{"compound": "bare Cu(100) substrate", "system": "ordered monolayer of the phosphonic acid C12H27O3P (R-PO(OH)2 → RPO3* + H2, R = dodecyl), 4.51 molecules per nm², 2 per cell", "method": "optB88-vdW on rev-vdW-DF2 geometries", "remark": "not checked against measurements; noisy by about 0.05 eV", "φ (uncoated substrate) [eV]": 4.85}
{"compound": "bare Mo(110) substrate", "system": "ordered monolayer of the amine C18H39N (R-NH2 → RNH2*, R = octadecyl), 4.09 molecules per nm², 2 per cell", "method": "optB88-vdW on rev-vdW-DF2 geometries", "remark": "not checked against measurements; noisy by about 0.05 eV", "φ (uncoated substrate) [eV]": 4.85}